When orthorhombic CaS₃ [Pmm2] is calculated with DFT (LDA), the Fermi-surface average of vF is 13.33 10⁵ m/s.